According to rev-vdW-DF2, the OH(ads) layer on NiSi(010) (Ni/Si-term., b < a < c) (slab cell with a surface area of 1.16 nm²) (remark: not checked against measurements; the surface itself rearranges) has an E_f per adsorbate at 8.7 nm⁻² (average, referenced to H2O(g) and H2(g)) of -1.18 eV, an E_f per adsorbate at 10.4 nm⁻² (average, referenced to H2O(g) and H2(g)) of -1.04 eV and an E_f per adsorbate at 12.1 nm⁻² (average, referenced to H2O(g) and H2(g)) of -0.93 eV. According to PBEsol on HSE06 geometries, the O_N–F_i complex in hexagonal gallium nitride (charge +1, spin 1/2, about C1 symmetry, nucleus: N with 3 Ga at 1.89 to 1.95 Å, with the most spin) (remark: this charge is never the stable one) has a ¹⁴N Fermi contact hyperfine constant of 24.0 MHz, a dipolar hyperfine coupling T of ¹⁴N (A∥ = A_iso + 2T) of 34.2 MHz, a ¹⁴N nuclear quadrupole coupling constant of 3.34 MHz and a N↑ − N↓ in the atom's Voronoi cell of 0.713 electrons. At the r2SCAN+rVV10 level, bis(cyclopentadienyl)ruthenium adsorbed on a full inhibitor layer of pyridine (bound by pyridine → C5H4N* + ½ H2; 4.5 per nm²) on clean TiN(100) (in-plane cell area 1.78 nm²) (remark: not checked against measurements) shows an energy change on adsorption of the intact molecule (negative if bound) of -0.63 eV. According to PBEsol on HSE06 geometries, the N_O defect in alpha-alumina [R-3c] (charge +2, spin 1/2, about C1 symmetry, nucleus: O with 4 Al at 1.85 to 2.01 Å, 2.41 Å from the atom with the most spin) has an isotropic hyperfine parameter a for ¹⁷O of -9.88 MHz, a uniaxial hyperfine constant b of the oxygen-17 nucleus (A∥ = a + 2b) of -17.7 MHz, a ¹⁷O C_Q of 1.83 MHz and a N↑ − N↓ in the atom's Voronoi cell of 0.106 electrons. According to RPBE//rev-vdW-DF2, CH3CCCCH3(ads) → CH3CC(ads) + CH3C(ads) on mixed-terminated (Al/Ni) NiAl(110) has an E_a from the adsorbed reactant of 1.31 eV. At the ωB97M-V//ωB97X-D3(BJ) level, the gas-phase dissociative ionization e⁻ + MoCp2(NH2) → MoCp2⁺ + NH2 + 2 e⁻ (remark: not checked against measurements) shows a thermochemical onset at 0 K of 8.19 eV. According to HSE06 (partly with r2SCAN force constants) + T-matrix and Boltzmann transport, the Hf_Ga defect in indium gallium zinc oxide [R3m] (ordered approximant, net defect charge +1 e, 1×10²⁶ defects/m³, e-ph scattering omitted) (remark: the same calculation in r2SCAN missed its lab check on dopants that give free carriers; the real, disordered material conducts heat much less well) has an average mass-only phonon-defect scattering rate at 0.5 THz of 0.013 ns⁻¹, an average mass-only phonon-defect scattering rate at 1 THz of 0.23 ns⁻¹, an average mass-only phonon-defect scattering rate at 1.5 THz of 1.5 ns⁻¹, an average mass-only phonon-defect scattering rate at 2 THz of 5.8 ns⁻¹, an average mass-only phonon-defect scattering rate at 3 THz of 12 ns⁻¹ and an average mass-only phonon-defect scattering rate at 4 THz of 47 ns⁻¹. According to HISS, an O vacancy near the interface of HfO2/SiO2 on the Si(001) substrate (1.1 Å into the amorphous HfO2 from interface 2, the first interface of SiO2 with HfO2, total charge 0, reaction: the O vacancy + H2 → 2 H on its cations) (remark: one path at one site in one model; the H2 is bound to the site; not checked against measurements) has a final-state energy relative to the isolated neutral site and gas-phase H2 of -1.78 eV. According to r2SCAN with HSE06 band edges, the Se_O defect in wurtzite zinc oxide (dopant-favourable growth limit, (Δμ_Se, Δμ_O) = (-1.7, -3.28) eV with respect to the elements) (remark: not checked against measurements) has a formation energy in the +2 charge state with the Fermi level at the valence band maximum of 0.74 eV, a formation energy in the 0 charge state with the Fermi level at the valence band maximum of 1.29 eV and a ΔH_f (E_F = E_VBM + E_g/2) of 1.29 eV. According to ωB97M-V//ωB97X-D3(BJ), the gas-phase fragmentation Mo(CO)⁺ → CO⁺ + Mo (remark: not checked against measurements) has a dissociation energy D_0 of 8.36 eV. At the rev-vdW-DF2 level, the reaction SiF2N(CH3)2* → SiFN(CH3)2* + F* on Si-terminated CoSi2(111) (remark: not checked against measurements) shows a ΔE of reaction with adsorbates at infinite separation of 0.79 eV. At the r2SCAN-D4//ωB97X-D3(BJ) level, gaseous SiMe2(tBu) (name: (tert-butyl)dimethylsilicon) (remark: not checked against measurements) shows a vertical ionization potential of 7.13 eV, a first adiabatic ionization energy of 6.13 eV, an electron affinity at the fixed neutral geometry of 0.23 eV and a vertical photodetachment energy of the anion of 1.33 eV. At the harmonic transition-state theory on RPBE//rev-vdW-DF2 level, H loss from CH3C(CH)CH* to give CH2C(CH)CH* and H* on the Si-terminated (10-11) facet of hexagonal-phase MoSi2 shows a 200 °C forward rate constant, log10(k/s⁻¹) of 2.0, a 300 °C forward rate constant, log10(k/s⁻¹) of 3.8, a 400 °C forward rate constant, log10(k/s⁻¹) of 5.1 and a common logarithm of the rate constant of the back reaction in s⁻¹ per site, at 300 °C and unit coverages of 7.2. According to B2GP-PLYP-D3(BJ)//ωB97X-D3(BJ), the gas-phase ion-pair formation e⁻ + InH2(NHMe) → InH2⁻ + NHMe⁺ (rearranged) + e⁻ (remark: not checked against measurements) has a thermochemical onset at 0 K of 7.63 eV. At the a mean-field microkinetic model on rev-vdW-DF2 (worse than guessing on published processes) level, thermal ALD of TiSi2 on Si-terminated C54-TiSi2(111) from Ti(CH3CH(CH3)O)4, then SiH4, then H2 (doses: 10 Pa for 2 s then 100 Pa for 10 s then 100 Pa for 10 s, with 5 s purges) (remark: this model missed its lab check; the model has no sink for the precursor's carbon, so any that stays limits growth; saturation is unsure, as dense layers rebuild the surface; no growth of TiSi2, with solid SiC favoured; that may be false, as this functional puts deposition too far uphill) shows a net Si gain per ALD cycle at a substrate temperature of 400 °C of 0.00 atoms/nm² and a net Ti gain per ALD cycle at a substrate temperature of 400 °C of 0.00 atoms/nm². At the r2SCAN+rVV10 level, a shorted capacitor of wurtzite Al0.67Sc0.33N (0001) between V(001) electrodes (8 cation planes thick, ordered alloy with zigzag chains of the rarer cation, bcc V strained to fit the film, single domain, at the interface that the polarization points toward) (remark: not checked against measurements; the electrode is strained by up to 5.4%; an interface reacted) shows an areal density of Sc(film)–V(electrode) contacts of 15.7 per nm², a closest Sc(film)···V(electrode) contact of 2.73 angstrom and an average Sc(film)–V(electrode) contact distance of 3.16 angstrom. According to HISS + transition-state theory with a kT/h prefactor, a Si dangling bond (backed by two Si and one O) near the interface of Al2O3 on Si(001) (0.6 Å into the Si from interface 2, the lower (001) face of Si against Al2O3, total charge 0, reaction: Si• + H2O → Si-OH + H) (remark: one path at one site in one model; the molecule starts bonded to another atom; a route with other bond changes is lower; the released atom ends up bonded, not free; an end point may not be fully relaxed; not checked against measurements) has a decadic logarithm of the forward rate constant in 1/s, corrected for zero-point energy, at 125 °C of -7.4 and a decadic logarithm of the forward rate constant in 1/s, corrected for zero-point energy, at 400 °C of 1.1. According to r2SCAN+rVV10, SiH2 on Ru(0001) with every fcc hollow filled by H (undissociated, 0.99 molecules/nm²) (remark: not checked against measurements; a bond of the surface opens) has an adsorption energy, defined as E(adsorbate/surface) − E(surface) − E(free adsorbate) of -3.37 eV. According to r2SCAN-D4/SMD//B3LYP-D4 with 12 explicit outer waters, the aqueous acid–base equilibrium [CoF2(H2O)4] ⇌ H⁺ + [CoF2(OH)(H2O)3]⁻ (remark: the same calculation in ωB97M-V/SMD missed its lab check; the method's mean absolute error on like measurements is 2.6 log units) has an acid dissociation constant (pKa) at 25 °C of 8.0. At the HSE06-D3(BJ) on r2SCAN+rVV10 geometries level, a bilayer of α-In2Se3 (fourfold side up) on α-In2Se3 (fourfold side down) in AbBcA AcBbA stacking (biaxial strain ε = -2%, site order: bottom to top, uppercase = anion) (remark: not checked against measurements; a layer's own planes slip at some shifts, so it may keep its form only by symmetry; sensitive to the layer spacing, which this method didn't relax) shows a stacking energy ΔE_stack relative to the AbBcA BaCcB registry of 147.60 meV per unit cell. According to ωB97M-V/SMD//B3LYP-D4 with no outer waters, the [Au(C2H3O2)(H2O)] species in an aqueous medium (linear, singlet, ligand bound by 1 carboxyl O; ligand, in any protonation state: acetate) has a HOMO eigenvalue of -9.618 eV, an E_LUMO (possibly a diffuse state) of 0.650 eV, a solvation free energy (continuum model) of -101.1 kJ/mol and a dipole moment of 9.96 D. At the GGA-PBEsol level, indium phosphide [F-43m] ([210] tensile deformation with full transverse and shear relaxation) (remark: the same calculation in r2SCAN missed its lab check) shows an ideal tensile strength (first maximum of the true stress) of 11.3 GPa. According to transition-state theory on optB88-vdW//r2SCAN+rVV10, the reaction toluidine → C7H8N* + H* (by C-H scission; toluidine = p-toluidine) on clean molybdenum (110) surface (10 Pa gas pressure, 1.12 nm² cell) (remark: r2SCAN+rVV10 missed its lab check on sticking probabilities) has a common logarithm of the net per-site reaction rate in s⁻¹ at 150 °C, competition from other reactions ignored of 4.4, a common logarithm of the net per-site reaction rate in s⁻¹ at 250 °C, competition from other reactions ignored of 4.3, a common logarithm of the net per-site reaction rate in s⁻¹ at 350 °C, competition from other reactions ignored of 4.3 and a common logarithm of the net per-site reaction rate in s⁻¹ at 450 °C, competition from other reactions ignored of 4.3. According to transition-state theory on ωB97M(2)//PBE0-D3(BJ), the gas-phase reaction B(iPr)3 → BH(iPr)2 + propene (remark: not checked against measurements) has a log10 of the high-pressure-limit rate constant in s⁻¹ at 200 °C of -2.2, a log10 of the high-pressure-limit rate constant in s⁻¹ at 300 °C of 0.4 and a log10 of the high-pressure-limit rate constant in s⁻¹ at 400 °C of 2.3.